Simulation summary

We ran DFT (r2SCAN) on the (1 0 0) surface plane of Pt$_{4}$Rh$_{3}$Ru$_{2}$ in C2/m (10.9 Å film) and found that its work function φ is 5.07 eV.

When a nanosheet of PuOI in P4/nmm (1 layer) is calculated with rev-vdW-DF2 (remark: doubtful), the work function φ is 4.50 eV.